DFT results

r²SCAN+rVV10 gives CoS4ScV in No. 91 a formation energy of -1.35 eV/atom.
r²SCAN+rVV10 gives NPTe in No. 29 a formation energy of 0.23 eV/atom.
r2SCAN predicts that CuHfO5V in No. 36 has a formation energy of -2.51 eV/atom.
r²SCAN+rVV10 predicts that HfSiF8 in P21 has a formation energy of -3.71 eV/atom.